Calculated properties

r2SCAN+U gives BaCoGeO<sub>4</sub> [P6<sub>3</sub>] a theoretical density of 5.00 g/cc.